Crystal, Symmetry, Method, Remark, Formation energy [eV/atom]
Ir2Al9, P2_1/c, r²SCAN+rVV10, doubtful: it includes the strain energy of another functional's geometry, -0.53
Pb2SbTaO6, Amm2, LDA, doubtful: it includes the strain energy of another functional's geometry, -1.98
ordered HfS0.5Se1.5, P3m1, rev-vdW-DF2, -, -1.51
Pt2WGa, Fm-3m, SevenNet-0 (machine-learned potential), -, -0.23